Calculated properties

We ran rVV10 on TaW₃S₄Se₄ in No. 44 and found that its E_f is -0.73 eV atom⁻¹.
We ran DFT (r2SCAN) on Ta₃Pd in No. 65 and found that its lattice constant a is 3.474 angstrom, its lattice parameter b is 4.441 angstrom, its lattice parameter c is 8.862 angstrom, its ρ is 15.77 g/cm^3, its mean distance to the closest neighbouring atom is 2.766 angstrom and its d_min(Ta–first shell) is 2.749 angstrom.